r²SCAN+rVV10 gives BPO4 (100) grown on InGaSb2 (100) [zincblende (110)] a work of separation of 0.785 J/m², a shortest distance across of 1.94 Å and an interface dipole of 1.84 eV.

r²SCAN+rVV10 gives ThSe (100) grown on TiC (100) a work of separation of 1.81 J/m², a shortest distance across of 2.50 Å and a contact potential of -2.01 eV.

r²SCAN+rVV10 predicts that BAs (111)A grown on Ge (111), coincidence cell 3 has a work of separation of 2.25 J/m² and a shortest distance across of 2.06 Å.

r²SCAN+rVV10 gives Pm-3m NiAl(111) on P-31m SrSb2O6(10-11) (remark: this method failed a lab check: work of separation) a work of separation of 2.34 J/m².

r²SCAN+rVV10 predicts that Fm-3m Pt(111) on P-3m1 Pr2O2S(0001), fit 4 (remark: this method failed a lab check: work of separation) has a work of separation of 1.32 J/m².

r²SCAN+rVV10 predicts that WB (001) grown on cubic ZrO2 (111) (remark: this method failed a lab check: work of separation) has a work of separation of 1.60 J/m².

r²SCAN+rVV10 gives SrIn2O4 (001) grown on Si (110), coincidence cell 3 a work of separation of 1.93 J/m², a shortest distance across of 1.71 Å and an interface dipole of -1.77 eV.

r²SCAN+rVV10 gives LaCu2 (0001) grown on ilmenite-type CaSnO3 (0001) (remark: this method failed a lab check: work of separation) a work of separation of 1.46 J/m².

r²SCAN+rVV10 gives In(101) on Ti-ended Ti2SnC(0001) (211 MAX structure) a work of separation of 3.13 J/m², a work of adhesion (at most twice the metal's surface energy) of 1.03 J/m², a contact angle of 0 degrees and a spacing of 2.36 Å.

r²SCAN+rVV10 gives MoSe2 (0001) grown on MgGeN2 (010) a work of separation of 0.365 J/m², a shortest distance across of 2.97 Å and an interface dipole of -0.0230 eV.

r²SCAN+rVV10 gives the Sn (100)/AlF3 (11−20) interface (remark: this method failed a lab check: a work of adhesion's change between two substrates) a work of separation of 0.290 J/m², a work of adhesion (at most twice the metal's surface energy) of 0.286 J/m² and a contact angle of 121 degrees.

r²SCAN+rVV10 gives LaOS (111) grown on LaOF (101), coincidence cell 3 a work of separation of 0.815 J/m², a shortest distance across of 2.33 Å and an interface dipole of -0.370 eV.